Formula  Case  Theory  Remark  Result
amorphous SiO2 (4.1 OH/nm²)  etch step (*O)3Si(OH) + HF(g) → (*O)2SiF(OH) + *OH (HF breaking the Si-O back bond, with a neighbouring group of the surface as the proton's relay), at a site where one Si atom starts bonded to O at 1.59, O at 1.61, O at 1.64, O at 1.65 Å, 1.45 nm² cell  transition-state theory on ωB97M-V//r²SCAN+rVV10  r2SCAN+rVV10 missed its lab check on barriers; one patch of a glass that a learned potential made; one site of one small amorphous model; the surface is metastable, as it has a lower form  log10 of the gas-surface reaction rate per open site in s⁻¹ at 1 Torr and 250 °C, gas phase as the initial state -1.4; log10 of the gas-surface reaction rate per open site in s⁻¹ at 1 Torr and 600 °C, gas phase as the initial state 0.0; log10 of the rate coefficient in s⁻¹ for crossing the activation barrier from the adsorbed state, 25 °C -5.3; log10 of the rate coefficient in s⁻¹ for crossing the activation barrier from the adsorbed state, 250 °C 2.0; log10 of the rate coefficient in s⁻¹ for crossing the activation barrier from the adsorbed state, 600 °C 5.8
Ru + Os system (two neutral atoms in free space)  lowest electronic state found, spin-unrestricted  scalar-relativistic r²SCAN  -  N↑ − N↓ at 1.8 Å separation 2; N↑ − N↓ at 2 Å separation 4
gaseous Cu(N2)  name: (dinitrogen)copper  ωB97M-V without VV10//ωB97X-D3(BJ)  -  electric dipole moment 0.27 D
monoclinic hafnium oxide  La incorporated on the Hf sublattice next to an O vacancy, charge +2, spin 1/2, on the O site with 3 Hf at a mean 2.08 Å, about C1 symmetry, nucleus: O with 3 Hf at 2.04 to 2.14 Å, 2.77 Å from the atom with the most spin  r²SCAN on HSE06 geometries  in a test radical the isotropic part was over 25% off the all-electron value  ¹⁷O Fermi contact term -9.16 MHz; ¹⁷O dipolar hyperfine coupling T (A∥ = a_iso + 2T) -8.98 MHz